## Hf₄Cu₄Sn₂Si₂AsP₃ (Fmm2)
r²SCAN results
P–neighbour distance averaged over the 8 closest atoms: 2.596 Å